ordered SrPb<sub>2</sub>Te<sub>2.5</sub>S<sub>0.5</sub> [C2/m] was studied in MACE-MPA-0 (machine-learned potential), where its heat of formation equals -0.89 eV/atom.
VTeCl [C2/m] was studied in rVV10, where its heat of formation equals -0.76 eV/atom.
Al7N3Sb4 [R3] was studied in AM05 (remark: doubtful: it includes the strain energy of another functional's geometry), where its heat of formation equals -0.35 eV/atom.
strontium metaniobate [C2/m] was studied in WC (remark: doubtful: it includes the strain energy of another functional's geometry), where its heat of formation equals -2.92 eV/atom.